First-principles data

Within WC, the (11-20) surface of SrLaZn2Si2 [P-3m1] (4.2 Å film) is found to have a surface energy per unit area of 1.3 J m⁻². A neutral Si-on-Ga antisite in CdGa2SiO6 [P-3m1] (40-atom cell, from the pure elements) was studied in r²SCAN (remark: doubtful), where its formation energy equals -1.2 eV. Within HSE06, a V_P (q = 0) center in tetragonal Be2P2Sr [I4/mmm, tetragonal] (periodic cell with 25 atoms) is found to have a computed width of the largest electronic gap close to EF of 1.100 eV and a computed energy separation between the highest filled and lowest empty states of 0.000 eV. Within r2SCAN+SOC, the (101) surface of Ti3RhPt2 [P4/mmm] (10.9 Å film) is found to have a work function of 4.4 eV.